First-principles data

At the MACE-MPA-0+D3(BJ) (machine-learned potential) level, Li4H16AsP3C4O12 in P1, #1 (remark: doubtful: the cell isn't fully relaxed) shows a cell volume per atom of 10.4 Å^3/atom.

At the HSE level, Nb2RuAl3 in P63/mmc shows a cell volume per atom of 15.3 Å^3/atom.